Calculated properties

Formula  Symmetry  System  Method  Remark  Result
La2AlPtGe2  Pc  -  PBEsol  -  density of states N(E) averaged over approximately E_F ± 0.4 eV 0.601 states/eV per atom; maximum zone-centre vibrational frequency of the computational cell 356.9 cm^-1; mixing enthalpy with respect to I41md LaAlGe and I41md LaPtGe 21.84 meV atom⁻¹
LaPt2ZnAg  #22  -  HSE06  -  density of states N(E) averaged over approximately E_F ± 0.4 eV 0.344 states/eV per atom; mixing enthalpy with respect to I4/mmm LaPt2Zn2 and I4/mmm LaPt2Ag2 24.45 meV atom⁻¹
VZnSe2  #115  fixed VMnSe2 cell  rVV10  -  density of states N(E) averaged over approximately E_F ± 0.4 eV 0.824 states/eV per atom; maximum zone-centre vibrational frequency of the computational cell 310.9 cm^-1; largest single-site spin moment (m_max) 1.716 μ_B
PtGa  Pm-3m  -  LDA  -  density of states N(E) averaged over approximately E_F ± 0.4 eV 0.434 states/eV per atom
LaY3Fe4C4  #107  -  HISS  -  density of states N(E) averaged over approximately E_F ± 0.4 eV 0.412 states/eV per atom
VMo2N3  #155  -  OFR2  -  density of states N(E) averaged over approximately E_F ± 0.4 eV 0.528 states/eV per atom; mixing enthalpy with respect to P-6m2 MoN and P-6m2 VN -22.98 meV atom⁻¹
Sr2Zn4AlInSi2  C2  -  r2SCAN  -  density of states N(E) averaged over approximately E_F ± 0.4 eV 0.220 states/eV per atom; isotropic shear modulus μ (Hill approximation) 48.91 GPa; Young's modulus (Voigt–Reuss–Hill average) 116.8 GPa; maximum zone-centre vibrational frequency of the computational cell 329.1 cm^-1; mixing enthalpy with respect to Imm2 SrZn2AlSi and Imm2 SrZn2InSi 0.702 meV atom⁻¹; Poisson's ratio (Hill) 0.194
Nb4AsP3  C2  -  PBEsol  -  density of states N(E) averaged over approximately E_F ± 0.4 eV 0.256 states/eV per atom; mixing enthalpy with respect to I41md NbAs and I41md NbP 10.92 meV atom⁻¹; isotropic shear modulus μ (Hill approximation) 112.6 GPa; Young's modulus (Voigt–Reuss–Hill average) 283.9 GPa; maximum zone-centre vibrational frequency of the computational cell 406.5 cm^-1; Poisson's ratio (Hill) 0.260
WTiC2  #157  -  r²SCAN+SOC  -  density of states N(E) averaged over approximately E_F ± 0.4 eV 0.409 states/eV per atom
Pt3Au6ZnHg2  Cmm2  -  HSEsol  -  density of states N(E) averaged over approximately E_F ± 0.4 eV 0.247 states/eV per atom
Hf2TiS3Se2Te  #8  -  r²SCAN+D3(BJ)  -  density of states N(E) averaged over approximately E_F ± 0.4 eV 0.280 states/eV per atom; maximum zone-centre vibrational frequency of the computational cell 336.0 cm^-1; mixing enthalpy with respect to Cm Hf3S3Se2Te and Cm Ti3S3Se2Te 28.44 meV atom⁻¹
L10 NiPd  -  -  LDA  doubtful: the run may have ended in a false, metastable or unconverged electronic or spin state  density of states N(E) averaged over approximately E_F ± 0.4 eV 1.875 states/eV per atom; largest single-site spin moment (m_max) 0.000 μ_B
TiSe2  #227  fixed TiS2 cell  PBEsol  -  density of states N(E) averaged over approximately E_F ± 0.4 eV 0.321 states/eV per atom
Ba2Sr2Mg4Si3Ge  #107  -  PBEsol  -  density of states N(E) averaged over approximately E_F ± 0.4 eV 0.160 states/eV per atom
Zr4Nb4Al3Ga  #38  -  r2SCAN  -  density of states N(E) averaged over approximately E_F ± 0.4 eV 0.774 states/eV per atom
CTiV  #164  (4,4) superlattice  LDA  -  density of states N(E) averaged over approximately E_F ± 0.4 eV 0.812 states/eV per atom
InVSe2  #187  -  SOGGA  -  density of states N(E) averaged over approximately E_F ± 0.4 eV 0.499 states/eV per atom
Ga3NSb2  #25  -  LAK  -  density of states N(E) averaged over approximately E_F ± 0.4 eV 0.143 states/eV per atom
Sb2AsP9  #1  -  rev-vdW-DF2  -  density of states N(E) averaged over approximately E_F ± 0.4 eV 0.202 states/eV per atom
Lu3BiSb2O6  #12  -  PBEsol  doubtful: the k-mesh, or the interpolation on it, may be too coarse  density of states N(E) averaged over approximately E_F ± 0.4 eV 0.184 states/eV per atom; mixing enthalpy with respect to R-3m LuBiO2 and R-3m LuSbO2 -0.978 meV atom⁻¹
NbPt  Pmma  -  r2SCAN  -  density of states N(E) averaged over approximately E_F ± 0.4 eV 0.790 states/eV per atom
Ca2Co2AgAuGe4  C222  -  HSE06  not the ground state  density of states N(E) averaged over approximately E_F ± 0.4 eV 0.284 states/eV per atom; spin polarization around the Fermi energy -3.54 %; largest single-site spin moment (m_max) 2.016 μ_B
Ta2Sn2S7Se  P3m1  -  r²SCAN+D3(BJ)  -  density of states N(E) averaged over approximately E_F ± 0.4 eV 0.302 states/eV per atom
ZrMoS4  #6  -  rVV10  -  density of states N(E) averaged over approximately E_F ± 0.4 eV 0.614 states/eV per atom; maximum zone-centre vibrational frequency of the computational cell 367.8 cm^-1
FeIr3  #69  -  r2SCAN  -  density of states N(E) averaged over approximately E_F ± 0.4 eV 0.727 states/eV per atom; spin polarization around the Fermi energy 2.16 %; largest single-site spin moment (m_max) 3.221 μ_B
1T-VSe2  -  -  r2SCAN  -  density of states N(E) averaged over approximately E_F ± 0.4 eV 0.582 states/eV per atom; spin polarization around the Fermi energy 78.14 %; largest single-site spin moment (m_max) 1.294 μ_B
W3TiSi8  #123  -  WC  -  density of states N(E) averaged over approximately E_F ± 0.4 eV 0.224 states/eV per atom
Ba2Sr3Pd  #12  -  SOGGA  -  density of states N(E) averaged over approximately E_F ± 0.4 eV 1.058 states/eV per atom
La2Ni8PtSi  #71  -  HISS  -  density of states N(E) averaged over approximately E_F ± 0.4 eV 0.366 states/eV per atom
Mn2WSi  #40  -  PBEsol  -  density of states N(E) averaged over approximately E_F ± 0.4 eV 1.061 states/eV per atom; isotropic shear modulus μ (Hill approximation) 121.4 GPa; Young's modulus (Voigt–Reuss–Hill average) 318.4 GPa; maximum zone-centre vibrational frequency of the computational cell 388.8 cm^-1; mixing enthalpy with respect to Pm-3n Mn3Si and Pm-3n W3Si 33.77 meV atom⁻¹; Poisson's ratio (Hill) 0.311
Si5GeP8  #166  -  r²SCAN+rVV10  -  density of states N(E) averaged over approximately E_F ± 0.4 eV 0.333 states/eV per atom; mixing enthalpy with respect to Fd-3m Ge3P4 and Fd-3m Si3P4 14.67 meV atom⁻¹
TiCuAg  #194  -  PBEsol  -  density of states N(E) averaged over approximately E_F ± 0.4 eV 0.739 states/eV per atom; isotropic shear modulus μ (Hill approximation) 52.67 GPa; Young's modulus (Voigt–Reuss–Hill average) 140.6 GPa; maximum zone-centre vibrational frequency of the computational cell 230.7 cm^-1; mixing enthalpy with respect to P6/mmm TiCu2 and P6/mmm TiAg2 24.65 meV atom⁻¹; Poisson's ratio (Hill) 0.335